DFT results

Compound	Space group	System	Method	Remark	net magnetization [μ_B/atom]
intermetallic TiMnPd₆	P4/mmm	-	r2SCAN	-	0.57
CrCo₂Ge (chromium cobalt germanide)	P4/mmm	under 6 GPa	WC	doubtful: the smearing may have much effect on the result	0.99
Mo₃InO₉ (molybdenum indium oxide)	P6mm	ε_[0001] = +1.2%, uniaxial	r2SCAN-L	-	0.08
intermetallic Mo₆Co₇	R-3m	-	HLE17	-	0.91
EuCuSF	P4/nmm	ε_[001] = +2%, uniaxial	LDA	-	1.75
intermetallic Co₈Ag	I4/mmm	with the lattice vectors of Ir₈Ag	PBEsol	-	1.65
Ba₂RuCdO₆ (barium ruthenium cadmium oxide)	Fm-3m	-	r2SCAN	-	0.20
intermetallic CrSn₂	P6₂22	(0001) in-plane biaxial strain of +0.75%	HSE06	-	1.18